First-principles data

LDA predicts that YIn₂N₃ (P3̄m1) has a GH of 98.97 GPa, an isotropic Young's modulus in the Voigt–Reuss–Hill (VRH) scheme of 252.2 GPa, an elastic tensor component C11 of 345.7 GPa, an elastic tensor component C12 of 119.0 GPa and an elastic tensor component C13 of 104.6 GPa.

LDA+SOC gives TiN (Fm3̄m) (on the lattice of HfN) a calculated band gap of 0.00 eV. As measured, unstrained TiN (rock-salt (B1), Fm-3m) has a band gap of 0 eV (a metal, no gap).